According to DFT (r2SCAN), Ag2Au4Al in Cmmm has a σ_abs/V for a small spherical nanoparticle in water at λ = 400–700 nm of 24 μm²/μm³ and a σ_abs/V for a small spherical nanoparticle in water at λ = 700–1350 nm of 2.3 μm²/μm³. At the DFT (r2SCAN) level, tetragonal AgCaSrBa2 in P4/mmm shows a σ_abs/V for a small spherical nanoparticle in water at λ = 400–700 nm of 62 μm²/μm³ and a σ_abs/V for a small spherical nanoparticle in water at λ = 700–1350 nm of 7.4 μm²/μm³. According to DFT (r2SCAN), monoclinic Sn2Ag4Sr3 in C2/m has a σ_abs/V for a small spherical nanoparticle in water at λ = 400–700 nm of 29 μm²/μm³ and a σ_abs/V for a small spherical nanoparticle in water at λ = 700–1350 nm of 6.9 μm²/μm³. According to DFT (r2SCAN), hexagonal In3RuY3Si2 in P-62m has a σ_abs/V for a small spherical nanoparticle in water at λ = 400–700 nm of 9.4 μm²/μm³ and a σ_abs/V for a small spherical nanoparticle in water at λ = 700–1350 nm of 3.9 μm²/μm³. At the DFT (r2SCAN) level, rhombohedral RhPb2NaO6 in R3 shows a σ_abs/V for a small spherical nanoparticle in water at λ = 400–700 nm of 15 μm²/μm³ and a σ_abs/V for a small spherical nanoparticle in water at λ = 700–1350 nm of 9.0 μm²/μm³. According to DFT (r2SCAN), cubic Cr4MoNb in F-43m has a σ_abs/V for a small spherical nanoparticle in water at λ = 400–700 nm of 8.0 μm²/μm³ and a σ_abs/V for a small spherical nanoparticle in water at λ = 700–1350 nm of 2.8 μm²/μm³. According to DFT (r2SCAN), tetragonal TiHfAs in I4/mmm has a σ_abs/V for a small spherical nanoparticle in water at λ = 400–700 nm of 15 μm²/μm³ and a σ_abs/V for a small spherical nanoparticle in water at λ = 700–1350 nm of 5.2 μm²/μm³. According to DFT (r2SCAN), tetragonal Ir4CaSi2 in P42/mnm has a σ_abs/V for a small spherical nanoparticle in water at λ = 400–700 nm of 11 μm²/μm³ and a σ_abs/V for a small spherical nanoparticle in water at λ = 700–1350 nm of 4.6 μm²/μm³. According to DFT (r2SCAN), tetragonal PtV2Ti in P42/mmc has a σ_abs/V for a small spherical nanoparticle in water at λ = 400–700 nm of 12 μm²/μm³ and a σ_abs/V for a small spherical nanoparticle in water at λ = 700–1350 nm of 2.7 μm²/μm³. At the DFT (r2SCAN) level, monoclinic Ga2In2Pt3 in C2/m shows a σ_abs/V for a small spherical nanoparticle in water at λ = 400–700 nm of 18 μm²/μm³ and a σ_abs/V for a small spherical nanoparticle in water at λ = 700–1350 nm of 5.7 μm²/μm³. According to DFT (r2SCAN), monoclinic Ag4Mg7La3 in C2/m has a σ_abs/V for a small spherical nanoparticle in water at λ = 400–700 nm of 28 μm²/μm³ and a σ_abs/V for a small spherical nanoparticle in water at λ = 700–1350 nm of 4.4 μm²/μm³. According to DFT (r2SCAN), Sr2Pd4Ga3Al in P-4m2 has a σ_abs/V for a small spherical nanoparticle in water at λ = 400–700 nm of 35 μm²/μm³ and a σ_abs/V for a small spherical nanoparticle in water at λ = 700–1350 nm of 3.9 μm²/μm³. At the DFT (r2SCAN) level, tetragonal Rh6TaTi in P4/mmm shows a σ_abs/V for a small spherical nanoparticle in water at λ = 400–700 nm of 6.5 μm²/μm³ and a σ_abs/V for a small spherical nanoparticle in water at λ = 700–1350 nm of 3.3 μm²/μm³. At the DFT (r2SCAN) level, monoclinic Ag2Pd3As2 in C2/m shows a σ_abs/V for a small spherical nanoparticle in water at λ = 400–700 nm of 20 μm²/μm³ and a σ_abs/V for a small spherical nanoparticle in water at λ = 700–1350 nm of 5.2 μm²/μm³. According to DFT (r2SCAN), orthorhombic GaZrSb in Fdd2 has a σ_abs/V for a small spherical nanoparticle in water at λ = 400–700 nm of 11 μm²/μm³ and a σ_abs/V for a small spherical nanoparticle in water at λ = 700–1350 nm of 4.6 μm²/μm³. At the DFT (r2SCAN) level, La2Pd3AuSn4 in P-4m2 shows a σ_abs/V for a small spherical nanoparticle in water at λ = 400–700 nm of 22 μm²/μm³ and a σ_abs/V for a small spherical nanoparticle in water at λ = 700–1350 nm of 7.4 μm²/μm³.